{"formula": "low-density non-crystalline InGaZnO4 (mass density 5.24 g/cm³)", "case": "O atom (bonded to 2 In, 1 Ga and 1 Zn; to 2 In and 1 Ga without the defect; 3.43 Å from the defect) at an O vacancy holding two H (charge +2; as one H on metal and a hydroxyl; the missing O was bonded to 2 Ga and 1 Zn; nearest metals Ga at 1.7 Å, Ga at 1.9 Å, In at 4.0 Å, Ga at 4.0 Å and Zn at 4.2 Å)", "xc": "r2SCAN", "remark": "not checked against measurements; a learned potential made the glass; without the cell's charged background, about 0.2 eV higher per unit of positive charge; with the core hole its sign may differ", "O 1s BE shift (initial state only) vs. mean O BE of the defect-free film [eV]": 0.34, "initial-state O 1s core-level binding energy shift relative to the same atom in the defect-free structure [eV]": 0.65}